Cu segregated at the Σ9 (221)[1-10] symmetric tilt grain boundary in fcc Ir (substituting for Ir 3.7 Å from the boundary plane, one solute atom per 0.89 nm²) was studied in r2SCAN (remark: this method missed its lab check), where its segregation energy ΔE_seg from a bulk Ir substitutional site (negative if bound) equals -0.13 eV.